Calculated properties

orthorhombic ScInCdSe$_{3}$ (Cmcm, orthorhombic) by PBEsol → incompressibility 33 GPa
tetragonal HfIn$_{2}$ (P4/mmm, tetragonal) by HSE06 → incompressibility 74 GPa
AgAl (Pmma) by PET-OMAD-S (machine-learned potential) → incompressibility 100 GPa
tetragonal CaNi$_{2}$SiAs (I4mm, tetragonal) by HSE06 → incompressibility 109 GPa